Calculated properties

1. ferroelectric orthorhombic HfO₂, nearest-neighbor Sc_{Hf}–Ta_{Hf} pair: PBE0 (remark: some electrons of Sc_Hf–Ta_Hf(-6) may be the host's own; Sc_Hf–Ta_Hf(-6) may not be converged; some electrons of Ta_Hf(-5) may be the host's own; Ta_Hf(-5) may not be converged) E_bind (energy cost of separating the pair) for (Sc_{Hf}-Ta_{Hf})⁶⁻ formed from Sc_{Hf}⁻ + Ta_{Hf}⁵⁻ -0.66 eV